First-principles data

Within PET-MAD-S 1.6 (machine-learned potential), Ga3 K1 Na1 [I4/mmm, no. 139] is found to have an isotropic shear modulus μ (Hill approximation) of 19.31 GPa, a Hill-averaged Young's modulus of 47.89 GPa, a C11 of 81.18 GPa, a C12 of 11.30 GPa, a C13 of 14.50 GPa and a C33 of 43.18 GPa.
Br1 Cs1 I1 Rb1 [I4/mmm, no. 139] was studied in PBE+D4, where its ΔEf equals -1.86 eV/atom.